Simulation summary

| Formula | Case | Method | Lattice parameter a [Å] | ⟨dNN⟩ [Å] | Thickness between the outermost atoms [Å] | Distance from zirconium to the closest atom in its first coordination shell [Å] | Longest Zr bond length in the first coordination shell [Å] |
|---|---|---|---|---|---|---|---|
| ZrNBr | sheet | DFT-PBEsol | 3.616 | 2.376 | 6.505 | 2.131 | 2.150 |